{"formula": "Ba2Cu2S3", "sg": "C2/m", "case": "interstitial Ni", "xc": "r2SCAN+rVV10, against HSE06's band edges", "EC − ED [eV]": 0.94, "acceptor level above the VBM [eV]": 1.36, "depth ΔE of the deepest defect level from the closer of Ec and Ev [eV]": 0.57}
{"formula": "tetragonal Y4TaN5", "sg": "I4", "xc": "r2SCAN meta-GGA", "mean atomic volume [A^3/atom]": 14}
{"formula": "hexagonal Nb3Te4 (10-10)", "sg": "P6_3/m", "xc": "r2SCAN+rVV10", "surface energy [J/m²]": 0.7}
{"formula": "monoclinic Ni6Zn5Al", "sg": "C2/m", "xc": "r2SCAN meta-GGA", "shear modulus G [GPa]": 75, "Young's modulus (Y) [GPa]": 196}
{"formula": "tetragonal Y5Rh2Bi", "sg": "I4/mcm", "xc": "r2SCAN+rVV10", "bulk elastic modulus [GPa]": 64}
{"formula": "Pd6SnSb", "sg": "P4/mmm", "xc": "r2SCAN meta-GGA", "bulk elastic modulus [GPa]": 162}
{"formula": "cubic IrGe32Si31 (210)", "sg": "P-43m", "xc": "r2SCAN meta-GGA", "surface energy [J/m²]": 1.4}
{"formula": "monoclinic Ti5TaC3 (010)", "sg": "C2/m", "xc": "r2SCAN meta-GGA", "surface energy [J/m²]": 2.6}
{"formula": "rhombohedral Zn8InTi7F48", "sg": "R-3", "xc": "r2SCAN0", "theoretical bandgap energy [eV]": 0.0}
{"formula": "CrOF3", "sg": "P41", "xc": "r2SCAN+U", "ρ [g/cc]": 3.53, "energy above the convex hull of competing phases [meV/atom]": 165}
{"formula": "tetragonal Rb2TeCl4", "sg": "I4/mmm", "xc": "r2SCAN+rVV10", "elongation of the Wulff polyhedron": 1, "equilibrium crystal shape (ECS) flatness": 1.24, "average surface energy of the equilibrium crystal shape [J/m²]": 0.15, "ΔEf (5 nm particle) [eV atom⁻¹]": -1.561}
{"formula": "orthorhombic Ca2Au3As", "sg": "Cmce", "case": "neutral Ca vacancy", "xc": "r2SCAN meta-GGA", "total magnetic moment change ΔM upon vacancy formation [Bohr magnetons]": 0.00}
{"formula": "orthorhombic CdZn2S3", "sg": "Cmc2_1", "case": "neutral Cd vacancy", "xc": "r2SCAN+rVV10", "total magnetic moment change ΔM upon vacancy formation [Bohr magnetons]": 0.00}
{"formula": "rhombohedral Mg3Hg12VSe16", "sg": "R3m", "xc": "HSE06 hybrid DFT", "theoretical bandgap energy [eV]": 0.0}
{"formula": "tetragonal In2GeTe", "sg": "I-42d", "xc": "r2SCAN meta-GGA", "E_form [eV atom⁻¹]": -0.3}
{"formula": "cubic WRu2Be (331)", "sg": "Fm-3m", "xc": "r2SCAN meta-GGA", "workfunction [eV]": 4.7}
{"formula": "orthorhombic Ba2Si5N8", "sg": "Pmn2_1", "xc": "HSE06 hybrid DFT", "theoretical direct gap Eg^dir [eV]": 4.13, "theoretical SOC-corrected band gap [eV]": 4.13, "lab value": "optical gap 4.0 eV (approximate, reflection spectra), optical gap 4.0 eV (reflection spectrum)"}
{"formula": "triclinic Ga3W(NO2)4(NO3)16", "sg": "P1", "xc": "r2SCAN meta-GGA", "ρ [g/cc]": 2.44, "energy above the convex hull of competing phases [meV/atom]": 51, "crystal binding energy relative to isolated atoms [eV atom⁻¹]": 3.79}
{"formula": "TiNb2C3", "sg": "C2/m", "case": "dilute S solute", "xc": "r2SCAN meta-GGA", "C-site substitutional solution enthalpy of S [eV]": 0.29, "ΔH_sol(S on C site) at saturation [eV]": 1.89, "S_C defect relaxation volume ΔV_rel [Å3]": 10.2}
{"formula": "orthorhombic HgBe15Se8S8", "sg": "Fmm2", "xc": "r2SCANh", "mean atomic volume [A^3/atom]": 16}
{"formula": "CrN2", "sg": "P63/mmc", "case": "interstitial Li", "xc": "r2SCAN meta-GGA", "ΔV on adding one Li atom [Å3]": 6.8, "change in total magnetization of the cell upon insertion of one Li atom [Bohr magnetons]": 0.32}
{"formula": "monoclinic Hf5MoN6", "sg": "C2/m", "xc": "GGA-PBEsol", "ρ [g/cc]": 13.30, "energy above the convex hull of competing phases [meV/atom]": 53, "electronic density of states at the Fermi level N(EF) [per eV per atom]": 0.38}
{"formula": "Cd3Te2S", "sg": "P3m1", "case": "(11-20) surface", "xc": "HSE06, as a correction to r2SCAN+rVV10", "IP (HSE06) [eV]": 5.60, "HSE06 electron affinity [eV]": 4.61}
{"formula": "LaAsS", "sg": "Pnma", "case": "elements: metals", "xc": "r2SCAN+rVV10", "minimum site-exchange energy of two unlike atoms [eV]": 4.77}
{"formula": "tetragonal ordered Mg0.5Cd0.5SiP2 (110)", "sg": "I-4", "case": "against: GaP", "xc": "band alignment in G0W0 (on r2SCAN's bands)", "quasiparticle ionisation energy (IE) from G_0W_0 [eV]": 6.39, "E_vac − E_CBM (G_0W_0) [eV]": 4.05, "conduction-band discontinuity ΔEC with respect to GaP (one-shot GW) [eV]": -0.30, "G₀W₀ VBO for holes coming from GaP [eV]": 0.23, "limiting band-offset barrier for carriers from GaP (G₀W₀) [eV]": -0.30}
{"formula": "monoclinic Ag2HgGeTe3Se (11-2)", "sg": "Cm", "xc": "r2SCAN+rVV10", "χ (semilocal DFT) [eV]": 4.78, "semilocal ionisation potential IP = E_vac − EV [eV]": 4.99}
{"formula": "Mg3CdS4", "sg": "Pmn21", "xc": "HSE06 hybrid DFT", "theoretical direct gap Eg^dir [eV]": 3.88, "theoretical SOC-corrected band gap [eV]": 3.86}
{"formula": "La2Ni2Si", "sg": "Immm", "xc": "r2SCAN meta-GGA", "bulk elastic modulus [GPa]": 71}
{"formula": "cubic Tm4Ir7Ge6", "sg": "Im-3m", "xc": "r2SCAN meta-GGA", "E_form [eV atom⁻¹]": -1.0}
{"formula": "BaSrSiS4", "sg": "Pnma", "xc": "r2SCAN meta-GGA", "E_form [eV atom⁻¹]": -1.8}
{"formula": "orthorhombic Fe14AlGe", "sg": "Cmmm", "xc": "r2SCAN meta-GGA", "mean atomic volume [A^3/atom]": 12}
{"formula": "orthorhombic K2Li2SnTe4", "sg": "Fmm2", "xc": "r2SCAN+rVV10", "shear modulus G [GPa]": 13, "Young's modulus (Y) [GPa]": 32}